Compound  Space group  Functional  Calculated band gap [eV]
SnMoS4  P-6m2  HSE06@PBE  0.47